First-principles data

Crystal	System	Method	Remark	Result
the gas-phase dissociation IrHF2⁻ → IrF2 + H⁻	-	ωB97M-V//ωB97X-D3(BJ)	not checked against measurements	ΔE_diss(0 K) 4.29 eV
the gas-phase reaction CH3C(O)OH + cyclo[OSiH2OSiH2] → CH3C(O)OSiH2OSiH2OH	second reactant: a molecular model of a siloxane ring of two Si; surface modeled: silica	transition-state theory with Eckart tunneling on ωB97M-V//ωB97X-D3(BJ)	not checked against measurements; overstated, as the saddle lies below the reactants	log10(k_∞/cm³ molecule⁻¹ s⁻¹) at 100 °C -11.0; log10(k_∞/cm³ molecule⁻¹ s⁻¹) at 200 °C -11.8; log10(k_∞/cm³ molecule⁻¹ s⁻¹) at 300 °C -12.3; log10(k_∞/cm³ molecule⁻¹ s⁻¹) at 400 °C -12.6